r²SCAN gives Mg₆Ir₄ZnCdSi₄ [Cm, no. 8] an average bond length from Zn to its 11 closest atoms of 2.791 Å and an average bond length from Cd to its 11 closest atoms of 2.866 Å.